{"formula": "α-cristobalite SiO2(101) with 4.9 single silanols per nm²", "case": "N atom (in a molecule with no bond to the surface; bonded to 2 C and Si; accepting an H bond from O) of intact adsorbed trimethyl(pyrrolidino)silane, coverage 0.61 per nm²", "xc": "HSE06 ΔSCF on r2SCAN+rVV10 geometries", "remark": "not checked against measurements", "core-level N 1s binding-energy shift (relative to N bonded to 2 C and Si in gaseous SiMe3(NC4H8)) [eV]": 0.80}
{"formula": "beta-Si3N4", "case": "P-P pair (PSi–PSi), charge -2, atom: N with 1 P at 1.53 Å and 1 Si at 1.66 Å, 1.5 Å from the defect", "xc": "HSE06 ΔSCF on r2SCAN geometries", "remark": "such values missed their lab check", "N 1s core-level shift relative to the same site in the perfect crystal [eV]": -2.13, "N 1s XPS chemical shift vs. the mean of all nitrogen sites in the defect-free crystal [eV]": -2.44}
{"formula": "Si4O5N2 layer on the (001) surface of silicon", "case": "N atom (bonded to 3 Si at 1.71 to 1.75 Å; 2.2 Å from the defect's centre; 0.3 Å into the amorphous Si4O5N2 from the interface) at interstitial H (charge -1; 1.9 Å into the Si from the interface) in a stack", "xc": "HSE06 ΔSCF", "remark": "atoms' shifts narrowly missed their lab check; one small model of the interface", "N 1s binding energy shift relative to the average inside the defect-free amorphous Si4O5N2 [eV]": -1.85}
{"formula": "pristine Ru(0001)", "case": "N atom (in H3N2; bonded to 2 H and N, and to Ru of the surface) of the adsorbed product of the step N2H4 → NHNH2* + H* (N2H4 dissociates at a bond to H), surface coverage 0.99 nm⁻²", "xc": "RPBE ΔSCF on r2SCAN+rVV10 geometries", "remark": "not checked against measurements; the product may have lower forms", "N 1s core-level shift relative to N bonded to 2 H and one N in gas-phase N2H4 after adding the work function of the adsorbate-free surface [eV]": -0.59}
{"formula": "wurtzite AlN", "sg": "P6_3mc, No. 186", "case": "Al-on-N antisite defect (AlN), charge +2, atom: N with 5 Al at 1.92 to 2.08 Å, 2.1 Å from the defect", "xc": "HSE06 ΔSCF on r2SCAN geometries", "remark": "such values missed their lab check", "N 1s XPS chemical shift relative to the defect-free host [eV]": 1.90}
{"formula": "pristine Cu(111)", "case": "N atom (bonded to 3 Cu of the surface) of adsorbed atomic N, surface coverage 1.14 nm⁻²", "xc": "r2SCAN ΔSCF on r2SCAN+rVV10 geometries", "remark": "not checked against measurements", "shift in N 1s core ionisation energy (binding energy plus adsorbate-free surface work function) relative to nitrogen attached to 3 H in NH3 gas [eV]": -5.06, "initial-state contribution to ΔCEBE(N 1s) w.r.t. N bonded to 3 H in an isolated NH3 molecule, with the work function φ of the adsorbate-free slab added [eV]": 1.34, "core-hole relaxation component of the nitrogen 1s binding energy shift relative to N bonded to 3 H in an isolated NH3 molecule, vacuum-aligned by adding the work function of the adsorbate-free slab [eV]": -6.40}
{"formula": "Si3N4/Al0.25Ga0.75N (polar faces)", "case": "N atom (bonded to 1 Si at 1.84 Å, 1 Al at 1.91 Å and 2 Ga at 1.98 to 2.06 Å; 5.1 Å from the defect's centre; 0.7 Å into the Al0.25Ga0.75N from the interface at the N face (000-1) of Al0.25Ga0.75N) at an N vacancy (charge +2; spin moment 1 μB; 1.8 Å into the amorphous Si3N4 from the interface at the N face (000-1) of Al0.25Ga0.75N) in a stack", "xc": "PBEsol ΔSCF on HSE06 geometries", "remark": "atoms' shifts narrowly missed their lab check; one small model of the interface; the mean of any spin-split line; not converged with the cell's size", "N 1s core-level shift (CLS) referenced to the same atom in the defect-free cell [eV]": 2.24}
{"formula": "hydroxylated m-HfO2(001) slab with 7.6 bridge-bonded OH per nm² of surface", "case": "N atom (in C6H18N3Sn; bonded to 2 C and Sn, and to Hf of the surface) of the adsorbed product of the step O-H* + Sn(NMe2)4 → O-Sn(NMe2)3* + HNMe2, surface coverage 0.95 nm⁻²", "xc": "HSE06 ΔSCF on r2SCAN+rVV10 geometries", "remark": "not checked against measurements; the product may have lower forms", "XPS chemical shift of N 1s relative to nitrogen bonded to 2 C and Sn in gaseous tetrakis(dimethylamino)tin [eV]": -0.12}
{"formula": "hydroxylated m-ZrO2(-111) slab with 4.5 bridge-bonded OH per nm² of surface", "case": "N atom (in C6H6N; bonded to H and C, and to Zr of the surface) of the adsorbed product of the step OH* + aniline → NHPh* + H2O, surface coverage 0.75 nm⁻²", "xc": "HSE06 ΔSCF on r2SCAN+rVV10 geometries", "remark": "not checked against measurements; the product may have lower forms", "ΔEB(N 1s) relative to N bound to 2 H and C in aniline vapor [eV]": -3.30}
{"formula": "bare alpha-Al2O3 (0001)", "case": "N atom (in C8H24N4Ta; bonded to 2 C and Ta; one of 2 alike) of reacted Ta(NMe2)5 (split into C8H24N4Ta (on Al and O) and C2H6N (on Al)), surface coverage 0.73 nm⁻²", "xc": "HSE06 ΔSCF on r2SCAN+rVV10 geometries", "remark": "not checked against measurements; other products may be lower", "core-level N 1s binding-energy shift (relative to N bonded to 2 C and Ta in gaseous Ta(NMe2)5, the mean over its unlike such atoms) [eV]": 1.01}
{"formula": "SiO2 on GaN(1-100)", "case": "N atom (bonded to 4 Ga at 1.94 to 1.96 Å; 6.2 Å into the GaN from the interface) in a stack", "xc": "r2SCAN ΔSCF on HSE06 geometries", "remark": "atoms' shifts narrowly missed their lab check; one small model of the interface", "N 1s XPS peak shift toward higher binding energy from the average position inside the GaN [eV]": 0.00}
{"formula": "pristine Mo(110)", "case": "N atom (bonded to 2 C and Ti) of intact adsorbed Ti(NMe2)4, surface coverage 0.89 nm⁻²", "xc": "r2SCAN ΔSCF on r2SCAN+rVV10 geometries", "remark": "not checked against measurements; the hole is probably overscreened in this small cell; a charge-transfer final state, so the main line may lie higher", "ΔEB(N 1s) vs. gas-phase Ti[N(CH3)2]4 (N bonded to 2 C and Ti) after adding Φ of the adsorbate-free surface to the Fermi-referenced EB [eV]": -0.18, "final-state (screening) part of the N 1s shift (relative to N bonded to 2 C and Ti in gaseous Ti(NMe2)4, after adding the adsorbate-free surface's work function) [eV]": -1.77}
{"formula": "bare Al(111)", "case": "N atom (in C2H6N; bonded to 2 C, and to Al of the surface) of the adsorbed product of the step Hf(NMe2)4 → Hf(NMe2)3* + NMe2*, coverage 0.91 per nm²", "xc": "r2SCAN ΔSCF on r2SCAN+rVV10 geometries", "remark": "not checked against measurements; the product may have lower forms", "N 1s core-level shift relative to N bonded to 2 C and Hf in gas-phase Hf(NMe2)4 (adsorbate-free surface's work function added) [eV]": -1.26, "initial-state contribution to the N 1s core-level shift relative to N bonded to 2 C and Hf in gas-phase Hf(NMe2)4, with the work function of the adsorbate-free surface added [eV]": 0.69, "final-state (screening) part of the N 1s shift (relative to N bonded to 2 C and Hf in gaseous Hf(NMe2)4, after adding the adsorbate-free surface's work function) [eV]": -1.95}
{"formula": "adsorbate-free CoSi2(111) cut to expose an intact Si-Co-Si sandwich layer", "case": "N atom (bonded to 2 C and Zr) of intact adsorbed Zr(NEtMe)4, surface coverage 0.91 nm⁻²", "xc": "PBEsol ΔSCF on r2SCAN+rVV10 geometries", "remark": "not checked against measurements; the hole is probably overscreened in this small cell", "core-level N 1s binding-energy shift (relative to N bonded to 2 C and Zr in gaseous Zr(NEtMe)4, after adding the adsorbate-free surface's work function) [eV]": 0.53}
{"formula": "diamond cubic Si", "case": "N-Sb pair (N_i–Sb_Si), charge 0, atom: N with 3 Si at 1.71 to 1.79 Å, part of the defect", "xc": "HSE06 ΔSCF on r2SCAN geometries", "remark": "such values missed their lab check; one k-point can split like atoms by about 0.3 eV", "N 1s core-level binding energy shift relative to substitutional N on the Si site in charge state -1 [eV]": -0.63}
{"formula": "pristine Ir(111)", "case": "N atom (in C4H13NSi2; bonded to H and 2 Si, and to Ir of the surface) of reacted SiMe3(NHSiMe3) (split into C4H13NSi2 (on Ir) and 2 × CH3 (on Ir)), surface coverage 0.98 nm⁻²", "xc": "PBEsol ΔSCF on r2SCAN+rVV10 geometries", "remark": "not checked against measurements; other products may be lower", "core-level N 1s binding-energy shift (relative to N bonded to H and 2 Si in gaseous SiMe3(NHSiMe3), after adding the adsorbate-free surface's work function) [eV]": 0.60}